Simulation summary

| formula | system | method | remark | log10 of the ratio of the uptake rate on Cl-terminated Si to that on SiO2 at 150 °C | log10 of the ratio of the uptake rate on Cl-terminated Si to that on SiO2 at 250 °C | log10 of the ratio of the uptake rate on Cl-terminated Si to that on SiO2 at 350 °C |
|---|---|---|---|---|---|---|
| Si(100)-(2×1) with Cl-Si-Si-Cl dimers versus OH-terminated amorphous SiO2 (4.1 groups/nm²) | initial uptake of Mo(CO)6 with no inhibitor, precursor gas at 10 Pa | transition-state theory on rev-vdW-DF2//r2SCAN+rVV10 (no better than guessing on published processes) | this method missed its lab check on sticking probabilities; first steps on ideal surfaces, not a film's selectivity; one patch of a glass that a learned potential made; the slab has a lower form; this approach missed its lab check on selectivity | -7.6 | -5.8 | -4.7 |